First-principles data

monoclinic-phase ZrO2(-111) after fluorination, 18.0 F·nm⁻², etch step HBr(g) → Br (on 1 Zr) + H (on 1 O), with the surface's Zr-F and Zr-F formed, and O-Zr and Zr-F parted (HBr splitting its H-Br bond, starting over Zr and O), 1.33 nm² supercell by r2SCAN+rVV10 (remark: the saddle covers only a later part of the step; the surface is metastable, as it has a lower form) → ZPE correction to the activation energy from the adsorbed state -0.04 eV, zero-point energy difference, transition state minus isolated reactants 0.00 eV
Ta-terminated θ-TaN(0001) surface, free of adsorbates, etch step CH3Cl(g) → CH3 (on 3 Ta) + Cl (on 3 Ta) (CH3Cl breaking its C-Cl bond), surface unit cell of 0.89 nm² by r2SCAN+rVV10 (remark: its electronic state is in doubt; the surface is metastable, as it has a lower form) → zero-point correction to the activation barrier from the adsorbed state -0.05 eV, zero-point contribution to the energy of the transition state above the separated reactants -0.05 eV, zero-point energy correction to the pre-reaction adsorption energy -0.01 eV, zero-point vibrational energy correction to the reaction energy, separated reactants to product -0.07 eV